At the DFT-r2SCAN level, CaAsP in Pm shows a distance between the nearest arsenic and phosphorus atoms of 2.38 Å, a distance between the nearest calcium and arsenic atoms of 2.98 Å and a distance between the nearest calcium and phosphorus atoms of 3.01 Å.
At the r²SCAN+U level, GdMgFe₂O₆ in P1 shows a Nv at 300 K of 8.1e+19 cm⁻³, a VB1–VB2 splitting in the spin channel of the VBM of 0.20 eV and an energy separation between the spin-up and spin-down valence-band maxima of 0.02 eV.